Computed values

[rev-vdW-DF2] elementary step TaF5* → TaF4* + F* on the Al termination of Al3Ta(110) at 17.9 nm⁻² Ta precoverage, slab area 1.4 × 10⁻¹⁴ cm² per cell: TS Ta···F distance (bond cleavage) = 2.55 Å, magnitude of the TS imaginary frequency with the slab atoms held fixed = 103 1/cm, net Bader charge of the adsorbate at the transition state = -2.13 e, ZPE correction to E_a,fwd = -0.01 eV